Computed values

Zn2CoMnO4 (space group Pc) | r²SCAN+U+rVV10 | energy lowering from the most stable collinear to a spiral spin structure: 0.6 meV per magnetic atom